DFT results

r²SCAN run on monoclinic Ga1 In2 Mg6 [C2/m, #12] finished: ε2 at 3 eV excluding the intraband (Drude) term = 4.7, ε2 at 5 eV excluding the intraband (Drude) term = 1.0
r²SCAN run on orthorhombic Au3 Ba1 Mg5 [Cmcm, #63] finished: ε2 at 3 eV excluding the intraband (Drude) term = 5.5, ε2 at 5 eV excluding the intraband (Drude) term = 3.9
r²SCAN run on ScNiRhGe3 [I4/mmm] finished: ε2 at 0.5 eV excluding the intraband (Drude) term = 54, ε2 at 0.75 eV excluding the intraband (Drude) term = 40, ε2 at 1 eV excluding the intraband (Drude) term = 30, ε2 at 1.25 eV excluding the intraband (Drude) term = 26, ε2 at 1.5 eV excluding the intraband (Drude) term = 29, ε2 at 2 eV excluding the intraband (Drude) term = 20
r²SCAN run on rhombohedral Au2 Ge1 Te1 [R-3m, #166] finished: ε2 at 3 eV excluding the intraband (Drude) term = 10, ε2 at 5 eV excluding the intraband (Drude) term = 5.0
r²SCAN run on monoclinic Cu1 Mg1 Si1 [C2/m, #12] finished: ε2 at 3 eV excluding the intraband (Drude) term = 26, ε2 at 5 eV excluding the intraband (Drude) term = 6.0
r²SCAN run on BaAgGa2 [R-3m] finished: ε2 at 0.5 eV excluding the intraband (Drude) term = 56, ε2 at 0.75 eV excluding the intraband (Drude) term = 29, ε2 at 1 eV excluding the intraband (Drude) term = 16, ε2 at 1.25 eV excluding the intraband (Drude) term = 14, ε2 at 1.5 eV excluding the intraband (Drude) term = 12, ε2 at 2 eV excluding the intraband (Drude) term = 8.5
r²SCAN run on tetragonal Hf1 Pd1 Zr1 [P4/mmm, #123] finished: ε2 at 0.5 eV excluding the intraband (Drude) term = 35, ε2 at 0.75 eV excluding the intraband (Drude) term = 34, ε2 at 1 eV excluding the intraband (Drude) term = 38, ε2 at 1.25 eV excluding the intraband (Drude) term = 27, ε2 at 1.5 eV excluding the intraband (Drude) term = 27, ε2 at 2 eV excluding the intraband (Drude) term = 31
r²SCAN run on tetragonal Ga4 La2 Ni3 Zn1 [P-4m2, #115] finished: ε2 at 0.5 eV excluding the intraband (Drude) term = 78, ε2 at 0.75 eV excluding the intraband (Drude) term = 47, ε2 at 1 eV excluding the intraband (Drude) term = 29, ε2 at 1.25 eV excluding the intraband (Drude) term = 21, ε2 at 1.5 eV excluding the intraband (Drude) term = 23, ε2 at 2 eV excluding the intraband (Drude) term = 14
r²SCAN run on monoclinic Ca2 Ir1 Sn2 [C2/m, #12] finished: ε2 at 0.5 eV excluding the intraband (Drude) term = 34, ε2 at 0.75 eV excluding the intraband (Drude) term = 23, ε2 at 1 eV excluding the intraband (Drude) term = 20, ε2 at 1.25 eV excluding the intraband (Drude) term = 15, ε2 at 1.5 eV excluding the intraband (Drude) term = 14, ε2 at 2 eV excluding the intraband (Drude) term = 12
r²SCAN run on orthorhombic In3 Rh2 Ti2 Zr1 [Amm2, #38] finished: ε2 at 0.5 eV excluding the intraband (Drude) term = 74, ε2 at 0.75 eV excluding the intraband (Drude) term = 56, ε2 at 1 eV excluding the intraband (Drude) term = 46, ε2 at 1.25 eV excluding the intraband (Drude) term = 40, ε2 at 1.5 eV excluding the intraband (Drude) term = 35, ε2 at 2 eV excluding the intraband (Drude) term = 22
r²SCAN run on YZrRu2 [Fm-3m] finished: ε2 at 0.5 eV excluding the intraband (Drude) term = 15, ε2 at 0.75 eV excluding the intraband (Drude) term = 14, ε2 at 1 eV excluding the intraband (Drude) term = 7.7, ε2 at 1.25 eV excluding the intraband (Drude) term = 20, ε2 at 1.5 eV excluding the intraband (Drude) term = 26, ε2 at 2 eV excluding the intraband (Drude) term = 16
r²SCAN run on NbWIr6 [P-6m2] finished: ε2 at 0.5 eV excluding the intraband (Drude) term = 37, ε2 at 0.75 eV excluding the intraband (Drude) term = 27, ε2 at 1 eV excluding the intraband (Drude) term = 31, ε2 at 1.25 eV excluding the intraband (Drude) term = 25, ε2 at 1.5 eV excluding the intraband (Drude) term = 27, ε2 at 2 eV excluding the intraband (Drude) term = 31
r²SCAN run on hexagonal Al1 Ga1 Th1 [P-6m2, #187] finished: ε2 at 3 eV excluding the intraband (Drude) term = 18, ε2 at 5 eV excluding the intraband (Drude) term = 8.9
r²SCAN run on TiRhCuZn [I-4m2] finished: ε2 at 3 eV excluding the intraband (Drude) term = 19, ε2 at 5 eV excluding the intraband (Drude) term = 7.4
r²SCAN run on tetragonal Au6 Ge4 Sr1 [I-42m, #121] finished: ε2 at 0.5 eV excluding the intraband (Drude) term = 89, ε2 at 0.75 eV excluding the intraband (Drude) term = 99, ε2 at 1 eV excluding the intraband (Drude) term = 54, ε2 at 1.25 eV excluding the intraband (Drude) term = 38, ε2 at 1.5 eV excluding the intraband (Drude) term = 28, ε2 at 2 eV excluding the intraband (Drude) term = 19
r²SCAN+rVV10 run on tetragonal La2 Sb4 Sn1 [P-4m2, #115] finished: ε2 at 3 eV excluding the intraband (Drude) term = 16, ε2 at 5 eV excluding the intraband (Drude) term = 9.3
r²SCAN run on rhombohedral Mg1 Rh4 Sb2 Y1 [R-3m, #166] finished: ε2 at 0.5 eV excluding the intraband (Drude) term = 49, ε2 at 0.75 eV excluding the intraband (Drude) term = 49, ε2 at 1 eV excluding the intraband (Drude) term = 23, ε2 at 1.25 eV excluding the intraband (Drude) term = 19, ε2 at 1.5 eV excluding the intraband (Drude) term = 21, ε2 at 2 eV excluding the intraband (Drude) term = 16
r²SCAN run on Zr4Al2S [C2/m] finished: ε2 at 0.5 eV excluding the intraband (Drude) term = 36, ε2 at 0.75 eV excluding the intraband (Drude) term = 34, ε2 at 1 eV excluding the intraband (Drude) term = 28, ε2 at 1.25 eV excluding the intraband (Drude) term = 23, ε2 at 1.5 eV excluding the intraband (Drude) term = 21, ε2 at 2 eV excluding the intraband (Drude) term = 18
r²SCAN run on MgIr2O6 [P42/mnm] finished: ε2 at 0.5 eV excluding the intraband (Drude) term = 31, ε2 at 0.75 eV excluding the intraband (Drude) term = 25, ε2 at 1 eV excluding the intraband (Drude) term = 24, ε2 at 1.25 eV excluding the intraband (Drude) term = 15, ε2 at 1.5 eV excluding the intraband (Drude) term = 10, ε2 at 2 eV excluding the intraband (Drude) term = 3.7
r²SCAN run on orthorhombic Pd3 Pt2 V1 [Cmmm, #65] finished: ε2 at 3 eV excluding the intraband (Drude) term = 16, ε2 at 5 eV excluding the intraband (Drude) term = 5.2
r²SCAN run on monoclinic Ag1 Mg5 [Cm, #8] finished: ε2 at 3 eV excluding the intraband (Drude) term = 3.0, ε2 at 5 eV excluding the intraband (Drude) term = 0.74
r²SCAN+rVV10 run on La6SeCl8 [R-3] finished: ε2 at 3 eV excluding the intraband (Drude) term = 3.5, ε2 at 5 eV excluding the intraband (Drude) term = 0.41
r²SCAN run on rhombohedral Al1 Nb2 Zn3 [R-3m, #166] finished: ε2 at 3 eV excluding the intraband (Drude) term = 19, ε2 at 5 eV excluding the intraband (Drude) term = 8.4
r²SCAN run on NbPd8Cu2 [C2/m] finished: ε2 at 3 eV excluding the intraband (Drude) term = 16, ε2 at 5 eV excluding the intraband (Drude) term = 5.8